* β-Ga2O3 (space group C2/m) doped with 1.6×10²¹ cm⁻³ Ti (4.17% substitution on the Ga sublattice), uncharged dopants in a regular array, each next to 6 oxygen atoms, r2SCAN lattice as before doping, mirror-only site symmetry, SOC ignored: LAK on r²SCAN geometries (remark: not checked against measurements; dopant states pin the Fermi level, so the carrier count is an estimate) magnetic moment per impurity atom 0.96 μB, local magnetization on Ti 0.85 μB, magnetic moment on the ligands of Ti -0.02 μB
* amorphous form of Ga2O3, O atom (bonded to 3 Ga; 2.63 Å from the defect) at interstitial H (charge -1; as H on metal; nearest metals Ga at 1.6 Å, Ga at 2.2 Å, Ga at 2.5 Å, Ga at 2.6 Å and Ga at 3.2 Å): LAK on r²SCAN geometries (remark: such values missed their lab check; a learned potential made the glass; usually not the lowest form at this charge; includes a lasting rearrangement of the glass) NQCC C_Q for ¹⁷O 5.09 MHz
* amorphous HfO2 with 6.7 OH per nm², reaction OH* + pyrrole → NC4H4* + H2O, 1.19 nm² cell, gas at 10 Pa: transition-state theory on ωB97M-V//r²SCAN+rVV10 (remark: r2SCAN+rVV10 missed its lab check on sticking probabilities; an approximate top, which may be no true saddle; one patch of a glass that a learned potential made) Arrhenius parameter Ea for the rate constant from the adsorbed state at 250 °C 0.61 eV, log10 of the rate constant from the adsorbed state in s⁻¹ at 250 °C 5.7, log10 of the reverse rate constant in s⁻¹ at 250 °C 10.1, log10 of the reaction probability per surface collision at 250 °C -6.0
* Al-terminated CsCl-type NiAl(100) under a thin melt-quenched SiC layer, layer atom density 44 per nm², sample mean (N = 2), simulation cell area 131 Å²: r²SCAN + Boltzmann transport (remark: this method missed its lab check on pure metals; a learned potential made the layer) 1 - p (0 for a specular surface) 0.717, (ρ_film − ρ0)·t/2 for a thick film with two identical surfaces 8.15 μΩ cm nm
* AgO [P42/mmc], r2SCAN structure: LAK + Boltzmann transport with a constant mean free path (remark: the same calculation in r2SCAN missed its lab check) ordinary Hall coefficient for B ∥ a and ωcτ ≪ 1 at 295 K (RH < 0 for electrons) -2.15 ×10⁻¹⁰ m³/C, low-field ordinary Hall coefficient RH at 295 K for B ∥ c 1.43 ×10⁻¹⁰ m³/C, ordinary Hall coefficient R0 in the weak-field limit at 295 K, averaged over directions (negative for electron-like carriers) -0.953 ×10⁻¹⁰ m³/C
* Al3Hf [I4/mmm], Hf vacancy, D022 structure: RPBE + dilute-defect thermodynamics with r²SCAN vibrations (remark: the same calculation in r2SCAN missed its lab check on diffusion in compounds) log₁₀ of the thermal-equilibrium defect concentration per lattice site at 400 °C at exact stoichiometry -12.7, log₁₀ of the thermal-equilibrium defect concentration per lattice site at 400 °C for an 0.2 at.% Al excess -5.0, log₁₀ of the thermal-equilibrium defect concentration per lattice site at 400 °C for an 0.2 at.% Hf excess -16.8
* substrate-free Hf0.5Zr0.5O2 film 6 cation layers thick, cut parallel to the (001) plane of the monoclinic P21/c crystal, cations ordered in alternating Hf and Zr planes, 4 H2O per surface, in-plane cell area 27 Å²: one-shot HSE06 on r²SCAN+rVV10 orbitals and geometries (remark: not checked against measurements) total energy referenced to the bulk monoclinic (P21/c) crystal and isolated H2O molecules at T = 0 K -159.9 meV per cation, E_rel of the parent crystal (reference: bulk monoclinic P21/c) 0.1 meV per cation
* SiO2 on Si0.75Ge0.25(001) pseudomorphic to Si, O atom (bonded to 2 Si at 1.62 to 1.67 Å with an angle of 129°; 5.1 Å from the defect's centre; 0.8 Å into the amorphous SiO2 from the interface) at interstitial H (charge -1; 0.7 Å into the amorphous SiO2 from the interface) in a stack: PBEsol ΔSCF on HSE06 geometries (remark: atoms' shifts narrowly missed their lab check; one small model of the interface; the alloy is an ordered stand-in) O 1s core-level shift relative to the same atom in the defect-free structure -0.37 eV, O 1s core-level shift in the initial-state approximation, with respect to the same atom in the absence of the defect -0.39 eV, core-hole screening contribution to the O 1s shift with respect to the same atom in the absence of the defect 0.02 eV
* Si, (Au_Si + H_i) complex, charge 0, spin 1, about Cs symmetry, nucleus: Si with 1 H at 1.69 Å, 3 Si at 2.33 to 2.35 Å and 1 Au at 2.55 Å, 2.55 Å from the atom with the most spin: DD-PBE0 on HSE06 geometries (remark: the ground state is unsure; the isotropic part lacks core polarization) Fermi-contact hyperfine coupling a for silicon-29 -3.54 MHz, ²⁹Si anisotropic hyperfine parameter b (with A∥ = a + 2b) -5.68 MHz
* cubic In2O3 (space group Ia-3) in which Y replaces 3.12% of the In atoms (9.5×10²⁰ cm⁻³), periodic array of neutral dopants, site beside 6 O, at the undoped r2SCAN lattice, a competing form, moved to the site beside 6 O, site symmetry -3: r2SCAN (remark: not checked against measurements) energy relative to the preferred form with site symmetry 2 0.08 eV, average distance from Y to its nearest neighbors 2.255 Å, Y displacement from the substitutional site 0.00 Å
* clean α-Al2O3(0001) surface, ordered monolayer of the carboxylic acid C12H22O2 (R-COOH → RCOO* + H*, R = undec-10-enyl, H* on a surface anion), surface density 5.11 molecules per nm², 1 in each cell: BEEF-vdW on rev-vdW-DF2 geometries (remark: not checked against measurements) per-molecule reaction energy ΔEr (from the uncoated surface and gaseous reactant, ΔEr < 0 favorable) -2.51 eV
* reactant-side complex (gas-phase ligand exchange, Co(CH2CHCH2)(CO)3 + Zn(C2H5)2 → Co(C2H5)(CO)3 + Zn(CH2CHCH2)(C2H5)), 2S+1 = 1: PBE0-D3(BJ)//ωB97X-D3(BJ) (remark: not checked against measurements) relative enthalpy at 298 K (vs. separated reactants) 21.8 kJ mol⁻¹
* clean (100)-oriented TiN surface, reaction HfCl4 → HfCl3* + Cl* at a full inhibitor layer of butylphosphonic acid (bound by BuPO3H2 → PC4H10O3* + ½ H2; 5.6 per nm²), lateral cell area: 1.78 nm²: r²SCAN+rVV10 (remark: not checked against measurements; from a constrained structure, not a true saddle) apparent barrier (transition state vs. separated reactants) 7.26 eV, ETS(inhibited) − ETS(uninhibited), each at its best site 9.30 eV
* BF2* on Pt(111): r²SCAN+rVV10//rev-vdW-DF2 (remark: the same calculation in rev-vdW-DF2 missed its lab check) formation energy relative to HF(g), BH3(g) and H2(g) -4.13 eV
* amorphous Ga-Zn oxide (Ga:Zn = 1:1), Ga atom (bonded to 4 O; 2.76 Å from the defect) at interstitial H (charge -1; as a hydroxyl; nearest metals Ga at 2.4 Å, Zn at 2.4 Å, Ga at 2.7 Å, Ga at 2.8 Å and Ga at 2.8 Å): HSE06 on r²SCAN geometries (remark: such values missed their lab check; a learned potential made the glass; metals trap two of the electrons, and in HSE06 such forms are almost never as stable as charge +1; includes a lasting rearrangement of the glass) nuclear quadrupole coupling constant C_Q of ⁷¹Ga 17.4 MHz
* rock salt AlN with Ca on 4.17% of the cation sites and Si on 4.17% of the cation sites, stress-free, one quasi-random Al44Ca2Si2N48 cell: r2SCAN (remark: the same calculation in HSE06 missed its lab check) computed bandgap energy (counting any defect levels) 4.47 eV